DFT results

## a-SiO2 surface with an areal OH density of 4.1 × 10¹⁴ cm⁻², reaction O-H* + SiI4 → O-SiI3* + HI (first ligand exchange), 1.45 nm² cell
r2SCAN+rVV10 results
remark: this method missed its lab check on barriers; one patch of a glass that a learned potential made
activation barrier (from the adsorbed state): 1.21 eV
transition-state energy (relative to the separated reactants): 0.42 eV
reverse barrier (from the adsorbed products): 1.20 eV
overall barrier (largest rise from any state to a later one, desorption included): 1.21 eV